Calculated properties

Task: estimate the RPBE on r²SCAN geometries result for Re migration by the interstitial mechanism in MoSi2 [I4/mmm] (remark: not checked against measurements; may not be converged with the cell's size).
Answer: transition-state solution energy of Re, highest saddle, vs. elemental bulk Re 8.41 eV

Q: What does r²SCAN give for Sn migration by the interstitial mechanism in HfB2 [P6/mmm] (remark: not checked against measurements; may not be converged with the cell's size)?
A: The transition-state solution energy of Sn, highest saddle, vs. elemental bulk Sn is 17.18 eV.

Q: What does RPBE on r²SCAN geometries give for interstitial Ga diffusion in titanium diboride [P6/mmm, #191] (remark: not checked against measurements; may not be converged with the cell's size)?
A: The transition-state solution energy of Ga, highest saddle, vs. elemental bulk Ga is 11.98 eV.